Simulation summary

1. BaHgPb (P63/mmc, No. 194): DFT-PBEsol (remark: doubtful: it relaxed to a cell whose proportions differ from the given one's by over 8%) lowest ω_opt(Γ) (< 0 if imaginary) -58.81 cm^-1
2. C30H32N2O2 (P-1), at 4 GPa: r2SCAN+D3(BJ) lowest ω_opt(Γ) (< 0 if imaginary) 70.84 cm^-1
3. Hf2TaCo9 (R-3m): PET-OMat-S (machine-learned potential) lowest ω_opt(Γ) (< 0 if imaginary) 69.60 cm^-1
4. C12H4I4O2S4 (P-1, No. 2), at p = 8 GPa: r2SCAN+rVV10 lowest ω_opt(Γ) (< 0 if imaginary) 58.90 cm^-1
5. VIrCoNi (Pmmm, No. 47): MACE-MPA-0 (machine-learned potential) lowest ω_opt(Γ) (< 0 if imaginary) 154.6 cm^-1
6. PbZn2SeTe2 (P3m1, No. 156): SevenNet-0 (machine-learned potential) lowest ω_opt(Γ) (< 0 if imaginary) 19.23 cm^-1
7. Fe2AsTe (P63/mmc, No. 194): DFT (r2SCAN) (remark: doubtful: it relaxed to a cell whose proportions differ from the given one's by over 8%) lowest ω_opt(Γ) (< 0 if imaginary) -284.7 cm^-1
8. RbAgF6 (R-3, No. 148): PET-MAD-S 1.6+D3(BJ) (machine-learned potential) lowest ω_opt(Γ) (< 0 if imaginary) 90.44 cm^-1
9. KLiPb2S3 (Cm): PET-MAD-S 1.6 (machine-learned potential) lowest ω_opt(Γ) (< 0 if imaginary) 39.04 cm^-1
10. Ni5PtCu10 (Cmmm, No. 65): MACE-MPA-0 (machine-learned potential) lowest ω_opt(Γ) (< 0 if imaginary) 91.98 cm^-1
11. Ni3Cu3Ga2 (Pmmm): DFT-PBEsol lowest ω_opt(Γ) (< 0 if imaginary) 137.6 cm^-1
12. Ni7Si (Fm-3m): SevenNet-l3i5 (machine-learned potential) lowest ω_opt(Γ) (< 0 if imaginary) 55.44 cm^-1
13. CsBaH3 (Pm-3m, No. 221): SevenNet-0 (machine-learned potential) lowest ω_opt(Γ) (< 0 if imaginary) -201.3 cm^-1
14. Zr6GeSb (Pm-3, No. 200): DFT-PBEsol lowest ω_opt(Γ) (< 0 if imaginary) 87.32 cm^-1
15. MgAt2 (I-42d, No. 122): HISS lowest ω_opt(Γ) (< 0 if imaginary) 23.94 cm^-1
16. Zr2N2BrI (Pmm2, No. 25): PET-OMAD-S+D3(BJ) (machine-learned potential) lowest ω_opt(Γ) (< 0 if imaginary) 45.54 cm^-1